Calculated properties

HSE06 ΔSCF on r2SCAN+rVV10 geometries run on OH-terminated amorphous SiO2 (4.1 OH nm⁻²), O atom (in C8H20HfO4; bonded to C and Hf, and to Si of the surface) of reacted Hf(OEt)4 (split into C6H15HfO3 (on O) and C2H5O (on Si)), areal coverage of 0.34 per square nanometer (remark: its lab check passed, but had no case like this; one small patch, and a learned potential made the glass; the surface is metastable, as it has a lower form; other products may be lower) finished: core-level O 1s binding energy (from the vacuum level of the adsorbate-free surface, calibrated to one measured line) = 538.33 eV, core-level O 1s binding-energy shift (relative to the substrate's own line) = 0.16 eV